{"compound": "B2 NiAl", "space_group": "Pm-3m", "system": "at 8 GPa", "method": "PBEsol", "lattice constant a [Å]": 2.823, "density [g/cm³]": 6.326, "mean distance to the nearest neighbour [Å]": 2.444, "shortest distance from Ni to its first shell of neighbours [Å]": 2.444, "longest distance from Ni to its first shell of neighbours [Å]": 2.444, "change in volume [%]": -4.138, "experiment": "NiAl (B2, Pm-3m) at ambient pressure: density = 5.9 g/cm³ (approximate); NiAl (CsCl type, Pm-3m) at ambient pressure: a = 2.89 Å (phase in Cr-NiAl eutectic)"}
{"compound": "Pb2HfTiO6", "space_group": "Pmm2", "system": "+0.8% isotropic strain within the (001) plane", "method": "PBE", "longest distance from Pb to its first shell of neighbours [Å]": 2.948, "strain normal to the (001) plane [%]": -1.224}
{"compound": "SnGe", "space_group": "P63mc", "system": "+2.4% biaxial strain in the (11-20) plane", "method": "SCAN", "remark": "without LO-TO splitting", "highest zone-center phonon [cm-1]": 230}
{"compound": "SnSiS4", "space_group": "I-4", "method": "PBEsol", "formation energy [eV/atom]": -0.52}